Computed values

1. 3C-silicon carbide, Si_i center, 3C polytype, charge +3, spin 1/2, about C3v symmetry, nucleus: Si with 4 C at 1.81 to 2.00 Å and 1 Si at 2.38 Å, 2.38 Å from the atom with the most spin, mean of 3 alike: HSE06 hybrid DFT (remark: the cell is far too small for this state; the isotropic part lacks core polarization) isotropic hyperfine constant a(²⁹Si) -1.35 MHz, axial spin-dipolar term b of the ²⁹Si A-tensor (A∥ = a_iso + 2b) -0.42 MHz